First-principles data

Q: What does PET-OMAD-S (machine-learned potential) give for AuBiMg (F4̄3m, #216) (under 3 GPa pressure)?
A: The V/N is 23.2 A^3/atom.

Task: estimate the LDA result for NbSe₄Y (C2/c, #15).
Answer: electronic density of states near the Fermi level (within about 0.4 eV) 0.153 states/eV per atom

Task: estimate the DD-RSH-CAM result for AgAl₂C₂Cl₈CuO₂ (P1, #1) (+1.5% [010] uniaxial strain).
Answer: computed Eg^dir 8.409 eV

Task: estimate the r2SCAN result for PtSiZr (F4̄3m, #216) (remark: doubtful).
Answer: κl,avg (300 K) 14.80 W/m-K and isotropic average of the lattice thermal conductivity tensor at 300 K in the absence of isotopic disorder 15.19 W/m-K